Computed values

HSE06 ΔSCF on r2SCAN+rVV10 geometries gives a surface Zn atom (bonded to 3 O, and to C of the adsorbate; 1.7 Å below the adsorbate-free surface's top heavy atom) beside reacted AlMe3 (split into C2H6Al (on O and Zn) and CH3 (on In)) on clean a-InGaZnO4 slab (θ = 0.86 nm⁻²) (remark: its lab check passed, but had no case like this; one small patch, and a learned potential made the glass; other products may be lower) a core-level Zn 2p3/2 binding-energy shift (relative to the substrate's own line) of 0.87 eV.